Computed values

r2SCAN meta-GGA run on Sc8InS4 [I4/m] finished: volume per atom = 20.7 Å³/atom
r2SCAN meta-GGA run on Ruddlesden–Popper Na2La2Ti3O10 finished: convex hull distance ΔE_hull = 6 meV/atom, cohesive energy = 6.38 eV atom⁻¹, density = 4.94 g/cc
r²SCAN with spin–orbit coupling run on SrGa2(P2O7)2 [P-1], free carriers (electrons) finished: maximum S²σ/τ at room temperature = 2.9 ×10¹⁰ W/(m K² s), maximum S²σ/τ at 600 K = 8.1 ×10¹⁰ W/(m K² s), maximum S²σ/τ at 900 K = 14 ×10¹⁰ W/(m K² s)
r²SCAN+rVV10 run on CsICl2 [R-3m], at 300 kelvin finished: a-axis phonon thermal conductivity κph = 0.57 W/m·K, LTC along the b-axis = 0.57 W/m·K, LTC along the c-axis = 1.0 W/m·K
r²SCAN+U run on PbFeP2O7 [P21/c] finished: Pb phonon band center = 69 cm-1, Fe phonon band center = 198 cm-1, P phonon band center = 634 cm-1, O phonon band center = 502 cm-1
r2SCAN meta-GGA run on Mg2Cu [Fddd] finished: a-axis resistivity at room temperature = 5.4 uOhm cm, 300 K resistivity in the b direction = 6.8 uOhm cm, ρc(300 K) = 7.5 uOhm cm; vs experiment: resistivity 11.9 μΩ cm (298 K), resistivity 11.9 μΩ cm (298 K, printed as conductivity)
r²SCAN+U run on MnTaWO6 [P42nm] finished: Mn phonon band center = 194 cm-1, Ta phonon band center = 166 cm-1, W phonon band center = 180 cm-1, O phonon band center = 448 cm-1
r²SCAN+rVV10 run on InBi [P4/nmm], at 300 kelvin (remark: metallic, and in good metals electrons carry most of the heat; the lattice part leaves out scattering by electrons, so may be too high) finished: charge-carrier thermal conductivity LσT at room temperature calculated with r²SCAN = 15 W/m·K, a-axis phonon thermal conductivity κph = 1.8 W/m·K, LTC along the b-axis = 1.8 W/m·K, LTC along the c-axis = 1.0 W/m·K; vs experiment: thermal conductivity 0.011 W/(cm K)